Computed values

formula	system	theory	remark	result
bare W(110) versus β-Si3N4(0001) with 6.0 Si-H and 6.0 NH per nm²	initial uptake of tetrakis(dimethylamido)hafnium with no inhibitor, precursor pressure of 10 Pa	transition-state theory on optB88-vdW//r2SCAN+rVV10 (no better than guessing on published processes)	r2SCAN+rVV10 missed its lab check on sticking probabilities; first steps on ideal surfaces, not a film's selectivity; this approach missed its lab check on selectivity; uptake on W(110) may be too high	log10 of the uptake rate on W(110) over that on H-terminated Si3N4 (150 °C) 14.0; log10 of the uptake rate on W(110) over that on H-terminated Si3N4 (250 °C) 13.5; log10 of the uptake rate on W(110) over that on H-terminated Si3N4 (350 °C) 13.0
amorphous HfO₂ surface bearing 6.7 OH groups per nm²	reaction C7H18NO3Si* + H* → C7H19NO3Si at a full inhibitor layer of (3-aminopropyl)triethoxysilane (bound by APTES + H* → SiC7H18NO2* + C2H6O; 1.7 per nm²), cell footprint 1.19 nm²	transition-state theory on r2SCAN+rVV10	this method missed its lab check on layers' densities and losses; one patch of a glass that a learned potential made; the loss may only thin the layer; the reference surface relaxed to a lower form	log10 of the net rate per site in s⁻¹, ignoring competing reactions (150 °C) -24.4; log10 of the net rate per site in s⁻¹, ignoring competing reactions (250 °C) -15.4; log10 of the net rate per site in s⁻¹, ignoring competing reactions (350 °C) -9.3; log10 of the net rate per site in s⁻¹, ignoring competing reactions (450 °C) -4.9
methylated amorphous SiO₂ as a model for SiOCH, with 2.8 Si–CH₃ nm⁻² and 1.4 OH nm⁻²	bis(N,N'-diisopropylacetamidinato)cobalt adsorbed on a full inhibitor layer of (dimethylamino)trimethylsilane (bound by SiMe3(NMe2) + H* → SiC3H9* + C2H7N; 0.7 per nm²), 10 Pa gas pressure, 1.45 nm² cell	transition-state theory on HSE06-D3(BJ)//r2SCAN+rVV10	not checked against measurements; one patch of a glass that a learned potential made; the slab may have a lower form; with estimated vibrations	log10 of the equilibrium fractional coverage by the intact molecule, ignoring reactions (250 °C) -7.8
clean (111) facet of Cu	reaction AlHMe2 → AlMe2* + H* (AlHMe2 = hydridodimethylaluminium) at a full inhibitor layer of butanethiol (bound by BuSH → C4H9S* + ½ H2; 6.1 per nm²), less one molecule per cell,, cell footprint 1.48 nm²	r2SCAN+rVV10	-	reacting Al-H distance at the transition state 1.98 Å; reacting Al-Cu distance at the transition state 3.26 Å; reacting H-Cu distance at the transition state 1.68 Å
clean (110) facet of Mo	reaction C3H9Si* → CH3* + C2H6Si* at a full inhibitor layer of chlorotrimethylsilane (bound by SiMe3Cl → SiC3H9* + Cl*; 2.0 per nm²), cell footprint 1.54 nm²	transition-state theory on r2SCAN+rVV10	this method missed its lab check on layers' densities and losses; the products may lie far above their lowest places; with estimated vibrations	log10 of the reverse rate constant in s⁻¹ (250 °C) 9.7
Si(100)-(2×1) with two Cl per dimer, one on each dimer atom	reaction Cl* + Si3H8 → H* + SiH(SiH3)2Cl, cell footprint 1.18 nm²	ωB97M-V//r2SCAN+rVV10	r2SCAN+rVV10 missed its lab check on barriers	activation barrier (from the adsorbed state) 1.72 eV; transition-state energy (relative to the separated reactants) 1.35 eV
NH-terminated TiN(111) (a full NH monolayer on the sites of the next N layer)	reaction N-H* + MoOCl4 → N-MoCl4(OH)*, cell footprint 0.93 nm²	r2SCAN+rVV10	not checked against measurements	reaction energy (from the separated reactants to the adsorbed products) -1.64 eV
(0001) face of ruthenium with atomic oxygen adsorbed in one of every four hcp hollows (2×2 periodicity)	MoO2Cl2 adsorbed on a full inhibitor layer of butanethiol (bound by BuSH → C4H9S* + ½ H2; 5.7 per nm²), 10 Pa gas pressure, 1.76 nm² cell	transition-state theory on r2SCAN+rVV10	not checked against measurements; with estimated vibrations	log10 of the equilibrium fractional coverage by the intact molecule, ignoring reactions (400 °C) -8.8
clean (110) facet of W	reaction [C6H6N]* + Hf(MeCp)2Me(OMe) → Me* + [C6H6N]Hf(MeCp)2(OMe)* (Hf(MeCp)2Me(OMe) = methoxo(methyl)bis(methylcyclopentadienyl)hafnium) at a full inhibitor layer of aniline (bound by aniline → C6H6N* + ½ H2; 2.7 per nm²), 10 Pa gas pressure, 1.48 nm² cell	transition-state theory on rev-vdW-DF2//r2SCAN+rVV10	not checked against measurements; an unconfirmed saddle; with estimated vibrations	log10 of the rate constant of the reaction from the adsorbed state in s⁻¹ (250 °C) -2.0
Ge(100)-(2×1) with two H per dimer, one on each dimer atom	reaction Ge-H* + MoOCl4 → Ge-MoOCl3* + HCl, cell footprint 1.28 nm²	rev-vdW-DF2//r2SCAN+rVV10	r2SCAN+rVV10 missed its lab check on barriers; an electron probably moves on adsorption; the path was followed in a higher electronic state	activation barrier (from the adsorbed state) 0.96 eV
amorphous MoO₃ surface bearing 4.1 OH groups per square nanometer, a model of the native oxide on Mo metal	reaction O-H* + Ru(tmm)(CO)3 → O-Ru(CO)3(tmm·H)* (Ru(tmm)(CO)3 = tricarbonyl(trimethylenemethane)ruthenium) at a full inhibitor layer of aniline (bound by aniline + OH* → C6H6N* + H2O; 2.7 per nm²), less one molecule per cell,, 10 Pa gas pressure, 1.46 nm² cell	transition-state theory on r2SCAN+rVV10	not checked against measurements; a structure isn't fully relaxed; from a constrained structure, not a true saddle; one patch of a glass that a learned potential made; with estimated vibrations	log10 of the reverse rate constant in s⁻¹ (250 °C) 6.9
amorphous Al₂O₃ surface bearing 7.2 OH groups per nm²	MoO2Cl2 adsorbed on a full inhibitor layer of pinacolborane (bound by HBpin + H* → BC6H12O2* + H2; 2.7 per nm²), less one molecule per cell,, 10 Pa gas pressure, 1.11 nm² cell	transition-state theory on HSE06-D3(BJ)//r2SCAN+rVV10	not checked against measurements; one patch of a glass that a learned potential made; the slab has a lower form; with estimated vibrations	log10 of the equilibrium fractional coverage by the intact molecule, ignoring reactions (400 °C) -2.1